- the gas-phase dissociation Ir(Me-amd)(C2H4)2 → Ir(Me-amd)(C2H4) + C2H4, Me-amd: N,N'-dimethylacetamidinato: B2GP-PLYP-D3(BJ)//ωB97X-D3(BJ) (remark: not checked against measurements) bond dissociation energy (BDE) at 0 K 2.29 eV
- gas-phase dissociation Hmmp → (CH3)2COH + CH2OMe, parent molecule: 1-methoxy-2-methyl-2-propanol: PBE0-D3(BJ)//ωB97X-D3(BJ) (remark: not checked against measurements) bond dissociation energy (BDE) at 0 K 3.30 eV
- gas-phase dissociation AlMe(OEt) → AlMe + OEt: ωB97M-V//ωB97X-D3(BJ) (remark: not checked against measurements; a structure keeps a stray imaginary mode) bond dissociation energy (BDE) at 0 K 3.16 eV
- gas-phase dissociation MnMe(CO)3 → Mn(CO)3 + CH3: B2GP-PLYP-D3(BJ)//ωB97X-D3(BJ) (remark: not checked against measurements; the double hybrid and the other functionals disagree; a ground state's spin is unsure; spin-contaminated) bond dissociation energy (BDE) at 0 K 2.99 eV